{"compound": "Mn4RuIr2Ga", "space_group": "I-4m2", "method": "DFT (r2SCAN)", "ρ [g/cm³]": 11.62, "decomposition energy (negative if stable) [meV atom⁻¹]": 90, "cohesive energy [eV/atom]": 4.86, "N(E_F) [per eV per atom]": 0.53}
{"compound": "IrN2O7", "space_group": "#1", "method": "r2SCAN+rVV10", "ρ [g/cm³]": 4.27, "decomposition energy (negative if stable) [meV atom⁻¹]": 31, "cohesive energy [eV/atom]": 4.12, "N(E_F) [per eV per atom]": 0.16}
{"compound": "LaNiB", "space_group": "#2", "method": "DFT (r2SCAN)", "ρ [g/cm³]": 6.86, "decomposition energy (negative if stable) [meV atom⁻¹]": 96, "cohesive energy [eV/atom]": 5.26, "N(E_F) [per eV per atom]": 0.65}
{"compound": "Ti3Cu3Sb4", "space_group": "#63", "method": "r2SCAN+rVV10", "ρ [g/cm³]": 7.37, "decomposition energy (negative if stable) [meV atom⁻¹]": 132, "cohesive energy [eV/atom]": 4.07, "N(E_F) [per eV per atom]": 0.58}
{"compound": "TbTiVN4", "space_group": "#91", "method": "DFT (r2SCAN)", "ρ [g/cm³]": 6.06, "decomposition energy (negative if stable) [meV atom⁻¹]": 279}
{"compound": "RhNbF8", "space_group": "#2", "method": "r2SCAN+rVV10", "ρ [g/cm³]": 3.79, "decomposition energy (negative if stable) [meV atom⁻¹]": 37, "cohesive energy [eV/atom]": 4.68}
{"compound": "InHfPSe6", "space_group": "#182", "method": "r2SCAN+rVV10", "ρ [g/cm³]": 5.53, "decomposition energy (negative if stable) [meV atom⁻¹]": 200, "cohesive energy [eV/atom]": 3.79, "N(E_F) [per eV per atom]": 0.01}
{"compound": "Zn3Bi", "space_group": "#147", "method": "r2SCAN+rVV10", "ρ [g/cm³]": 8.05, "decomposition energy (negative if stable) [meV atom⁻¹]": 80, "cohesive energy [eV/atom]": 1.82, "N(E_F) [per eV per atom]": 0.26}
{"compound": "Fe8N", "space_group": "I4/mmm", "method": "DFT (r2SCAN)", "ρ [g/cm³]": 7.58, "decomposition energy (negative if stable) [meV atom⁻¹]": -27, "cohesive energy [eV/atom]": 4.74, "N(E_F) [per eV per atom]": 0.36, "experimental value": "density 7.5 g/cm³ (x-ray density)"}
{"compound": "KSbTeSe", "space_group": "P21/m", "method": "vdW-DF-cx", "ρ [g/cm³]": 4.67, "decomposition energy (negative if stable) [meV atom⁻¹]": 36}
{"compound": "Fe2Al2Si3", "space_group": "#1", "method": "DFT (r2SCAN)", "ρ [g/cm³]": 4.10, "decomposition energy (negative if stable) [meV atom⁻¹]": 66, "cohesive energy [eV/atom]": 4.55}
{"compound": "IrV2O5", "space_group": "#6", "method": "r2SCAN+U", "ρ [g/cm³]": 7.46, "decomposition energy (negative if stable) [meV atom⁻¹]": 75, "N(E_F) [per eV per atom]": 0.17}